DFT results

bare Pt(111), reaction Ti(NMe2)4 → Ti(NMe2)3* + NMe2* (dissociative adsorption), 1.07 nm² cell by r2SCAN+rVV10 (remark: this method missed its lab check on barriers; a higher saddle may lie on the way; its electronic state is in doubt; other bonds change too; the saddle covers only a later part of the step; the saddle covers only part of the step) => energy barrier of the reverse step 0.11 eV